Computed values

Th3Sb4 (I-43d), temperature: 600, bands: hse06, carriers: electrons, doping: 19; AMSET without the carriers' screening of phonons (r²SCAN's bands fitted to HSE06's, with spin-orbit coupling); electron mobility μ_e at 600 K along the second-highest-mobility axis (AMSET) 187 cm2/V·s; POP share of the total electron scattering rate at 600 K (pure crystal) 96 %; electron POP scattering rate at 600 K (undoped crystal) 26.9 per ps
Lu₄C₃ (I4̄3d), temperature: 600, bands: hse06, carriers: electrons, doping: 19; AMSET without the carriers' screening of phonons (r²SCAN's bands fitted to HSE06's, with spin-orbit coupling); electron mobility μ_e at 600 K along the second-highest-mobility axis (AMSET) 30 cm2/V·s; POP share of the total electron scattering rate at 600 K (pure crystal) 92 %; electron POP scattering rate at 600 K (undoped crystal) 119.1 per ps; σ (AMSET, n_e = 10¹⁹ cm⁻³, T = 600 K) 46 S/cm; AMSET thermopower at n = 10¹⁹ cm⁻³ and T = 600 K -340 μV K⁻¹